{"compound": "hexagonal CaBeSi", "space_group": "P-6m2", "method": "DFT-r2SCAN", "magnetic moment per atom [μ_B/atom]": 0.0}
{"compound": "rhombohedral KLuO2", "space_group": "R-3m", "method": "DFT-HSE06", "magnetic moment per atom [μ_B/atom]": 0.0}
{"compound": "fluorite-type rhodium dihydride", "method": "anisotropic Eliashberg theory in r2SCAN", "superconducting transition temperature from anisotropic Eliashberg theory with the r2SCAN functional [K]": 0.4}
{"compound": "A15 Mo3Pt", "method": "isotropic Eliashberg theory in PBEsol", "isotropic Eliashberg T_c [K]": 7.7, "observed": "superconducting temperature 8.8 K (A15)"}